DFT results

We ran HSE03 on MoPd₄(101̄1) surface (R3̄m) (thickness t = 7.1 Å) (remark: doubtful) and found that its DOS within ~0.2 eV of EF is 1.075 states/eV per atom.